DFT results

| crystal | symmetry | system | method | remark | result |
|---|---|---|---|---|---|
| hexagonal V4InC2As | P-6m2 | - | hybrid DFT (HSE06) | - | formation enthalpy -0.58 eV atom⁻¹ |
| YScAu2Ge2 | P3m1 | - | hybrid DFT (HSE06) | doubtful: the average over energy may be far from the value at the Fermi level itself, and can even change the other way | DOS within ~0.2 eV of EF 0.213 states/eV per atom |
| cubic Li-Hf-Pt-In compound LiHfPtIn | F-43m | - | hybrid DFT (HSE06) | - | computed smallest valence-to-conduction band gap at the same k-point 2.314 eV; hole conductivity effective mass (directional harmonic mean) 0.509 m_e; Voigt–Reuss–Hill shear modulus 78.75 GPa; Young's modulus E in the Hill approximation 198.9 GPa; elastic stiffness c11 203.2 GPa; elastic stiffness c12 108.4 GPa |
| monoclinic scandium hafnium germanide (ScHfGe4) | Pm | - | hybrid DFT (HSE06) | - | computed energy band gap 0.00 eV |
| tetragonal Zn-Mo-Pt compound ZnMoPt6 | P4/mmm | - | HSE12 | - | computed energy band gap 0.00 eV |
| triclinic CsSiSe3 | P-1 | - | HISS+SOC | - | frequency of the lowest Γ-point optical mode (negative values denote imaginary frequencies) 27.56 cm^-1 |
| trigonal tantalum tungsten niobium sulfide (TaWNb2S8) | P3m1 | - | SCAN+rVV10 | - | DOS within ~0.4 eV of EF 0.504 states/eV per atom |
| SrCaBr2 | R-3m | -3% uniaxial strain along [1-100] | hybrid DFT (HSE06) | - | frequency of the lowest Γ-point optical mode (negative values denote imaginary frequencies) 24.57 cm^-1 |
| cubic BaSrCaFeO6 | F-43m | - | DFT (r2SCAN) | - | frequency of the lowest Γ-point optical mode (negative values denote imaginary frequencies) -31.95 cm^-1 |
| orthorhombic Y-Co-Al compound YCoAl2 | Cmcm | uniaxial ε_[100] = +1.5%, ε⊥ = 0 | hybrid DFT (HSE06) | without LO-TO splitting | highest Γ-point phonon frequency 337 cm^-1 |
| CaAu3Ga2 | Cmmm | - | hybrid DFT (HSE06) | - | computed energy band gap 0.00 eV |
| tetragonal Sr-Ta-Ir compound SrTaIr | P4/nmm | - | DFT (r2SCAN) | - | lattice parameter along the a axis 4.518 Å; lattice constant c 7.543 Å; density 9.938 g/cm³; ⟨dNN⟩ 2.875 Å |
| rhombohedral Ca-Pd-Au compound Ca2Pd3Au | R-3m | - | MACE-MPA-0 (machine-learned potential) | - | frequency of the lowest Γ-point optical mode (negative values denote imaginary frequencies) 58.20 cm^-1 |
| Na2SeI4 | I4/mmm | - | DFT (r2SCAN) | - | hole conductivity effective mass (directional harmonic mean) 1.565 m_e |
| tetragonal Nb-Mo-Ru-Ag compound Nb2MoRu4Ag | P4/mmm | - | hybrid DFT (HSE06) | - | formation enthalpy -0.08 eV atom⁻¹ |
| monoclinic Ag2GeSeTe | P2_1/m | - | DFT-PBEsol | - | mean atomic volume 22.9 Å^3/atom |